Relaxed structures from a DFT study of amorphous Ru72Si18N10; melt-quenched

They can include metastable forms, forms that only their symmetry keeps from distorting, and reference structures, such as a clean host or a free molecule. Many lattices were held, and may come from another functional. Learned potentials proposed many of the starting structures, and made any amorphous part.

A cell of the glass (14 N, 101 Ru and 25 Si atoms), relaxed in PBEsol with its volume free:
140
Lattice="12.1921 0 0 0 12.1921 0 0 0 12.1921" pbc="T T T"
N 10.554 6.061 0.2
Ru 8.698 5.515 0.306
Ru 3.367 7.388 0.269
N 10.376 8.824 0.286
Ru 6.186 6.621 0.359
N 7.997 7.346 0.412
Ru 4.467 1.863 0.52
Ru 5.945 4.107 0.623
Ru 5.564 9.111 0.581
Ru 8.469 9.288 0.567
Ru 11.203 10.58 0.686
Ru 9.22 0.612 0.756
Ru 12.004 1.024 0.786
Ru 2.349 3.069 0.75
N 7.847 3.797 0.924
Ru 11.976 3.778 0.971
Ru 1.494 11.168 1.026
Ru 4.233 11.531 1.01
Ru 0.984 8.648 1.326
Si 3.223 9.471 1.251
Ru 6.935 11.503 1.346
Ru 7.116 1.912 1.446
Ru 3.736 5.232 1.44
Ru 9.596 3.143 1.537
Ru 11.275 6.002 2.019
Ru 10.449 8.534 2.24
Ru 8.052 7.154 2.409
Si 0.941 2.323 2.518
N 5.231 4.17 2.499
Si 5.363 7.146 2.479
Si 7.11 9.367 2.535
Ru 1.42 4.834 2.579
Ru 2.594 0.522 2.704
Ru 9.367 11.049 2.679
Ru 5.287 0.784 2.856
Ru 10.4 1.266 2.931
Ru 2.854 7.335 2.931
Ru 0.028 11.7 2.94
Ru 3.661 3.062 2.963
Si 9.2 5 2.961
Ru 4.67 9.444 3.082
Si 7.874 0.741 3.4
Ru 0.283 7.792 3.55
Ru 2.066 9.935 3.474
Ru 11.205 3.833 3.706
Ru 6.255 3.143 3.823
Ru 4.799 5.381 4.03
Ru 11.299 9.852 4.125
Ru 6.599 10.966 4.114
Ru 8.786 2.864 4.245
Ru 10.131 6.801 4.166
Ru 8.806 8.994 4.264
N 0.654 4.678 4.48
Ru 7.548 5.434 4.517
Ru 0.302 1.519 4.557
Ru 6.39 7.822 4.58
Ru 4.063 11.335 4.575
Si 3.673 1.517 4.684
N 3.34 6.555 4.771
Ru 10.141 0.058 5.133
Ru 2.012 3.496 5.239
Ru 1.462 6.301 5.154
Ru 3.64 8.47 5.228
Ru 1.601 11.772 5.166
Ru 6.154 1.033 5.419
Ru 0.942 9.053 5.843
Si 8.039 11.451 5.841
Ru 4.521 3.448 5.912
Ru 9.712 4.804 5.918
Ru 10.715 2.491 6.036
Si 8.469 7.1 6.051
Ru 7.234 3.41 6.23
Si 6.021 5.599 6.338
Si 11.824 11.068 6.268
Ru 10.173 9.474 6.419
Ru 11.104 7.01 6.534
Ru 7.487 9.324 6.593
Si 2.961 10.327 6.597
Ru 5.309 10.72 6.615
Ru 0.114 4.644 6.673
Ru 3.745 5.948 6.685
Si 0.843 2.089 6.846
Si 5.402 8.178 6.797
Ru 3.158 1.131 6.909
Ru 8.565 1.294 6.886
Si 5.478 1.993 7.468
Ru 1.336 6.997 7.617
Ru 10.99 0.554 7.689
Ru 2.664 3.644 7.793
Ru 1.307 11.377 7.874
Si 9.233 3.357 7.972
Ru 7.757 5.348 7.994
N 10.709 8.521 8.06
Ru 8.815 11.159 8.161
Ru 10.491 5.32 8.313
Ru 8.919 7.827 8.346
Ru 3.523 8.661 8.298
Ru 6.336 0.07 8.527
Ru 5.117 4.305 8.48
N 7.827 9.464 8.516
Si 1.12 9.114 8.593
Ru 11.52 2.939 8.679
Ru 5.539 6.785 8.708
Ru 3.895 11.381 8.758
Ru 1.595 1.498 9.034
Ru 7.189 2.733 8.973
Si 3.114 5.973 8.982
Ru 5.882 9.622 8.993
Ru 11.235 10.253 8.965
Ru 0.734 5.068 9.25
Ru 9.383 1.305 9.403
Ru 4.107 1.863 9.401
Ru 11.503 7.347 9.395
N 7.924 0.093 9.685
N 2.21 11.921 9.718
Si 8.986 6.099 10.05
Ru 11.747 0.566 10.276
Si 2.798 3.675 10.323
Ru 1.869 7.617 10.266
Ru 6.829 5.131 10.394
Ru 7.39 7.995 10.608
Ru 1.105 10.57 10.645
Si 4.935 7.847 10.672
Si 5.625 2.978 10.817
Ru 3.772 9.844 10.837
N 11.258 10.908 10.847
Ru 0.636 2.937 10.923
Ru 11.021 4.861 10.934
N 8.081 9.897 10.947
Ru 9.327 11.361 10.931
Si 4.577 0.054 10.957
Ru 4.334 5.415 10.979
Ru 6.851 0.741 11.231
Si 6.433 10.579 11.203
Si 10.519 2.335 11.414
Ru 8.264 3.055 11.377
Ru 2.246 0.711 11.542
Ru 1.579 5.301 11.935
Ru 11.625 7.5 11.859
N 1.405 7.268 12.168

A cell of the glass (14 N, 101 Ru and 25 Si atoms), relaxed in PBEsol with its volume free:
140
Lattice="12.1661 0 0 0 12.1661 0 0 0 12.1661" pbc="T T T"
Ru 11.615 5.291 0.057
Ru 8.529 2.469 0.287
Si 6.701 10.392 0.314
Ru 3.977 1.817 0.426
N 0.229 3.538 0.354
Ru 4.827 4.41 0.368
Ru 7.159 7.648 0.534
N 2.865 4.681 0.614
Ru 7.45 5.056 0.578
Si 2.955 9.202 0.612
Ru 3.237 6.604 0.807
Ru 10.143 10.85 0.924
Ru 2.455 11.78 0.969
Ru 1.474 2.108 1.119
Ru 9.676 6.762 1.075
Ru 0.426 7.248 1.419
Ru 7.902 0.09 1.518
Si 9.655 4.2 1.472
Ru 5.169 11.851 1.468
Ru 6.163 2.076 1.559
Ru 5.126 9.02 1.641
Ru 0.744 9.878 1.552
Si 10.655 8.717 1.929
Ru 10.537 1.152 2.035
Ru 8.087 9.44 2.177
Ru 3.298 3.745 2.316
Ru 11.859 3.699 2.295
Si 6.136 6.674 2.391
N 0.189 1.686 2.524
N 9.5 11.755 2.629
Ru 5.968 4.292 2.811
Ru 1.573 5.576 2.781
Ru 2.49 8.084 2.767
Ru 8.214 2.644 2.929
Ru 3.861 1.306 3.036
Ru 3.178 10.627 2.964
Ru 0.787 12.035 2.961
Ru 8.421 5.548 3.086
Ru 11.128 6.007 3.118
Si 6.322 10.499 3.349
Ru 10.94 10.508 3.444
Ru 4.111 6.131 3.621
Ru 9.42 7.817 3.721
Ru 6.75 0.642 3.802
N 10.006 1.959 3.839
Ru 1.548 2.304 3.835
Ru 0.076 8.256 3.843
Ru 4.775 8.819 4.231
Ru 10.033 3.88 4.344
Ru 8.744 11.131 4.394
N 5.11 1.305 4.561
Si 2.911 4.206 4.702
Ru 0.3 4.424 4.67
Ru 6.492 6.298 4.804
Ru 4.499 11.595 4.845
Si 7.419 3.897 4.948
Si 2.312 9.226 4.851
Si 2.087 0.292 5.022
Ru 1.851 6.596 5.032
Ru 7.45 8.91 4.97
N 4.719 7.148 5.208
Ru 8.787 1.481 5.317
Ru 11.487 1.944 5.284
Ru 0.405 10.736 5.319
Ru 5.077 4.388 5.65
Ru 11.343 6.661 5.639
Ru 3.649 2.014 5.712
Ru 10.606 9.207 5.682
Ru 8.835 5.907 5.824
Si 10.493 11.85 6.048
Ru 6.279 2.076 6.165
N 7.372 7.3 6.235
Ru 7.005 11.594 6.254
Si 5.218 9.943 6.423
Ru 1.381 3.061 6.491
Ru 3.565 8.035 6.617
Ru 0.756 8.473 6.609
Si 8.639 9.983 6.725
Ru 2.668 10.744 6.729
Ru 10.923 4.06 6.757
N 2.719 6.257 6.769
N 10.016 6.999 7.007
Si 0.677 5.397 7.111
Ru 0.668 0.547 7.232
Ru 8.365 3.544 7.292
Ru 4.651 0.117 7.44
Ru 10.363 1.613 7.586
Ru 6.88 5.939 7.648
Si 7.891 1.056 7.71
Si 4.601 3.187 7.748
Ru 6.794 8.673 7.703
Ru 4.228 5.602 7.784
Ru 11.787 10.424 7.786
Ru 2.731 1.771 8.185
Ru 9.83 8.53 8.254
Ru 9.68 5.779 8.437
Ru 9.356 11.433 8.483
N 7.113 4.226 8.649
Ru 2.004 6.826 8.552
Si 2.088 9.245 8.649
Ru 4.488 9.868 8.703
Ru 0.364 2.601 8.809
Ru 2.286 4.198 8.787
Si 5.204 7.354 9.011
Ru 6.492 2.36 9.065
Ru 6.557 11.468 9.08
Si 10.339 3.564 9.191
Ru 2.559 11.568 9.177
Ru 12.133 8.288 9.327
Ru 12.148 5.395 9.544
Si 8.128 9.542 9.455
Ru 11.478 0.357 9.56
Si 4.602 0.698 9.717
Ru 9.01 1.582 9.858
Ru 5.816 5.093 9.968
Ru 7.789 6.988 10.039
Si 10.663 10.26 10.128
Ru 4.039 3.023 10.289
Ru 8.259 4.23 10.282
Ru 3.451 5.657 10.438
N 0.957 11.795 10.385
Ru 3.484 8.226 10.584
Ru 6.138 9.029 10.595
Ru 1.786 1.46 10.743
Ru 10.302 6.839 10.696
Ru 1.463 9.888 11.032
Ru 8.373 11.362 11.045
Ru 11.367 2.62 11.171
Ru 1.155 7.024 11.165
Ru 4.23 10.811 11.241
Ru 1.717 4.005 11.3
Ru 6.284 0.687 11.43
Si 6.414 3.053 11.442
N 8.703 5.839 11.358
N 3.242 0.356 11.567
Si 5.286 6.814 11.695
Ru 8.938 8.937 11.664
Si 10.028 0.725 11.795
Ru 11.46 8.805 11.791
Ru 0.085 12.016 12.147

A cell of the glass (14 N, 101 Ru and 25 Si atoms), relaxed in PBEsol with its volume free:
140
Lattice="12.1817 0 0 0 12.1817 0 0 0 12.1817" pbc="T T T"
Ru 6.279 5.566 0.397
Si 10.856 8.005 0.413
Ru 8.965 1.706 0.5
Ru 12.125 10.63 0.507
Si 0.599 5.178 0.582
Ru 7.005 0.005 0.658
Ru 3.798 7.482 0.696
Ru 11.424 0.969 0.778
Si 4.961 9.818 0.792
Ru 6.532 2.829 0.948
Ru 10.9 3.546 0.938
Ru 2.351 9.876 0.868
N 3.14 3.299 0.951
Ru 0.876 7.802 1.03
Si 3.56 5.018 1.078
Ru 9.659 11.393 1.175
Ru 1.316 2.623 1.368
Ru 6.442 7.848 1.449
Ru 1.64 0.038 1.49
Ru 3.971 1.712 1.742
Ru 8.899 8.868 1.748
Ru 8.625 6.148 1.824
N 5.054 5.229 1.97
Ru 8.58 3.433 2.339
Ru 11.298 6.253 2.331
Ru 3.887 11.277 2.394
Ru 1.886 5.954 2.471
Ru 11.404 9.435 2.504
Ru 6.758 10.293 2.574
Si 2.703 8.33 2.664
Ru 8.191 0.647 2.852
Si 0.159 4.126 2.874
Si 5.843 0.278 2.959
Ru 6.654 4.926 2.972
Si 11.665 11.82 2.974
Ru 11.345 2.072 3.175
Ru 4.513 6.665 3.318
N 9.4 2.059 3.411
N 4.204 2.87 3.362
N 9.655 6.496 3.404
Ru 1.602 10.484 3.453
Ru 6.244 2.526 3.574
Ru 9.49 10.754 3.624
Si 5.173 8.917 3.728
Ru 1.538 0.933 3.793
Ru 7.294 7.853 3.836
Ru 2.347 3.527 3.863
Ru 0.635 7.964 3.93
Ru 9.879 8.237 4.282
Ru 4.11 1.33 4.562
Ru 0.204 5.593 4.683
Si 2.671 5.839 4.69
N 8.331 12.041 4.722
Ru 4.686 4.192 4.806
Ru 4.856 10.958 4.803
Ru 9.44 3.362 4.854
Ru 3.058 8.644 4.973
Ru 11.652 9.986 4.992
Ru 8.816 5.864 5.059
Si 6.298 6.082 5.055
Ru 7.491 10.289 5.143
N 10.592 4.921 5.247
Ru 11.464 0.438 5.338
Ru 6.58 0.655 5.531
Ru 0.483 2.864 5.483
N 10.845 2.238 5.596
Ru 7.032 3.763 5.815
Ru 2.429 11.698 5.869
Si 2.447 1.882 6.217
Ru 4.287 6.531 6.225
Ru 11.588 7.812 6.236
Si 7.897 8.025 6.206
Ru 5.626 8.713 6.224
N 0.491 11.361 6.204
Ru 2.577 4.275 6.622
Ru 9.007 11.992 6.564
Ru 1.596 6.813 6.669
Ru 9.677 9.482 6.69
Si 8.396 2.157 6.883
Ru 4.843 2.17 6.958
Ru 11.555 4.859 6.963
Ru 1.08 9.672 7.035
Si 3.5 9.764 6.992
Si 4.967 4.566 7.308
Ru 4.74 11.803 7.305
Ru 6.953 6.051 7.374
Ru 9.615 6.884 7.362
Ru 10.853 2.344 7.534
Ru 9.028 4.444 7.543
Ru 7.016 10.455 7.553
Ru 11.255 11.352 7.861
N 3.174 6.85 7.979
Ru 6.93 0.806 8.172
Ru 1.043 3.215 8.349
Ru 2.659 1.092 8.412
Ru 6.713 3.445 8.476
Si 12.002 6.572 8.488
Ru 4.939 6.838 8.757
Ru 5.097 9.377 8.818
Si 0.211 1.021 8.929
Ru 7.622 8.176 8.897
Ru 2.423 8.374 8.926
Ru 10.863 8.717 8.898
N 0.643 9.283 8.91
Ru 9.395 0.888 8.996
Ru 3.61 3.55 9.005
Ru 9.016 10.582 8.988
Ru 2.05 5.696 9.119
Ru 11.121 4.308 9.441
Ru 1.416 11.045 9.412
Si 3.783 11.32 9.461
Ru 4.913 1.298 9.568
Si 8.928 3.384 9.657
Ru 9.4 6.111 9.734
Ru 6.849 5.608 10.09
N 9.21 8.105 10.063
N 6.691 9.388 10.179
Ru 6.465 11.37 10.151
N 2.56 4.315 10.52
Ru 11.104 11.665 10.532
Ru 7.368 1.793 10.636
Ru 10.775 2.088 10.808
Si 5.711 3.577 10.861
Ru 4.18 5.431 10.906
Ru 12.033 6.507 10.875
Ru 0.536 9.125 10.913
Ru 0.752 3.641 11.009
Ru 5.697 7.784 11.046
Ru 3.543 9.38 10.976
Si 2.199 7.264 11.127
Si 8.689 11.895 11.097
Ru 1.087 0.939 11.211
Ru 9.788 9.602 11.326
Ru 3.144 2.473 11.382
Ru 8.171 7.274 11.754
Ru 3.374 11.932 11.779
Si 5.238 1.159 11.924
Ru 8.407 4.168 11.879
Si 10.22 5.644 12.141
Ru 7.253 9.711 12.084
